Calculations on the AuBaSi (101̄1) surface (No. 187) with r2SCAN yield a γ_surf of 0.6 J/m2.
With r2SCAN, we obtain for Al₅AgSe₈ (No. 111) an electronic contribution to the dielectric constant from r2SCAN of 5.52.